Simulation summary

Co2TaAl (space group P4/mmm) / PBEsol / formation enthalpy -0.41 eV/atom
Ge2H6Zn (space group P21/c) / r2SCAN+rVV10 / formation enthalpy 0.17 eV/atom
Zr2TaS6 (space group C2/m) / HSE06 (remark: doubtful: it includes the strain energy of another functional's geometry) / formation enthalpy -1.50 eV/atom
Sc4AgNi2Li (space group R-3m) / r2SCAN+rVV10 / formation enthalpy -0.25 eV/atom
MgTaCo2 (space group Fm-3m) / MS1 / formation enthalpy -0.20 eV/atom
K2TeCl4Br2 (space group I4/mmm) / PBEsol / formation enthalpy -1.26 eV/atom
Y2Co3RuGe4 (space group P-4m2) / PBEsol / formation enthalpy -0.67 eV/atom
powellite (calcium molybdate) / r2SCAN / formation enthalpy -2.80 eV/atom [experiment: formation enthalpy = -2.6626 eV/atom (single crystal, 298 K)]
GdInS2 (space group R-3m) / MACE-MPA-0 (machine-learned potential) / formation enthalpy -1.40 eV/atom
CoNi4Al5 (space group P3m1) / LDA / formation enthalpy -0.21 eV/atom
La2W2C3 (space group C2/m) / PET-OMat-S (machine-learned potential) / formation enthalpy -0.23 eV/atom
Sr3Ga3Ge2NbO14 (space group P321) / PBEsol / formation enthalpy -2.42 eV/atom